First-principles data

At the r2SCAN meta-GGA level, the (11-20) surface plane of Pb$_3$SnS$_3$Se (space group R3m, rhombohedral) (8.4 Å film) shows an ionization potential of 4.54 eV.
According to DFT-LDA, the (010) surface plane of scandium(III) telluride (space group P2$_1$/m, monoclinic) (10.1 Å film) has an ionization potential of 5.47 eV.
At the HSE06 hybrid DFT level, a 2D form of lead cyanamide (space group Pnma, orthorhombic) (2 layers) shows an ionization potential of 4.98 eV.
According to HSE06 hybrid DFT, the (110) surface plane of VNbO$_4$ (space group C2/c, monoclinic) (8.8 Å film) has an ionization potential of 5.86 eV.
At the DFT-LDA level, the (001) surface plane of strontium tellurate (space group P2/c, monoclinic) (10.6 Å film) shows an ionization potential of 6.41 eV.
According to r²SCAN+rVV10, the (010) surface plane of CsTlTeSe$_2$ (space group C2/m, monoclinic) (10.7 Å film) has an ionization potential of 3.98 eV.
At the HISS level, the (010) surface of Ga2SSeTe (space group Cm) (5.8 Å film) shows an ionization potential of 6.72 eV.
According to r2SCAN meta-GGA, the (100) surface plane of Rb$_2$CuAuCl$_2$Br$_4$ (space group I4/mmm, tetragonal) (3.7 Å film) has an ionization potential of 5.28 eV.